| Compound | System | Functional | Remark | Infrared intensity (per cell, field normal to the surface) [km/mol] |
|---|---|---|---|---|
| clean, 2×1-reconstructed (001) face of silicon | band of the Si-H stretch of SiH bonded to C and two Si (one mode per cell) at the reacting site after the step SiH2Cl2(g) → SiHCl2* + H* (at the two atoms of one dimer (bare Si and bare C)), supercell cross-section 2.4 nm² | r2SCAN+rVV10 | not checked against measurements; this method's intensities are noisy on Si and Ge, and weak ones by twofold or more; the product may have lower forms | 11 |
| α-cristobalite SiO$_{2}$(101) surface with 4.9 single silanol groups per nm² | band of the O-H stretch of hydrogen-bonded OH bonded to Si (the higher in wavenumber of 2 such; one mode per cell) at the reacting site after the step Hf-O-H* + SiCl4 → Hf-O-SiCl3* + HCl (earlier: HfCl4 binds at O-H and loses Cl as HCl, then H2O replaces the grafted group's Cl with OH, releasing HCl (three times)), supercell cross-section 1.6 nm² | r2SCAN+rVV10 | not checked against measurements; the product may have lower forms | 230 |